Computed values

formula, symmetry, system, method, remark, result
CsKSn₂I₆, #123, 1 + 1 superlattice, DFT-PBE, -, density ρ 3.917 g cm⁻³; average nearest-neighbor distance ⟨d_NN⟩ 3.393 angstrom; unit-cell parameter a 6.284 angstrom; cell parameter along the c axis 12.57 angstrom; average bond length from Cs to its 12 closest atoms 4.487 angstrom; average bond length from K to its 12 closest atoms 4.400 angstrom
Cd₂SeTe, #115, -, PBE+D3(BJ), -, calculated energy gap 0.46 eV
HfVRe, Imma, -, DFT-PBE, doubtful: it includes the strain energy of another functional's geometry, formation energy from the elements -0.40 eV per atom
vanadium disulfide, -, "nanosheet, two layers, turned 180°, S over a hollow", PBE+D3(BJ), -, workfunction 5.97 eV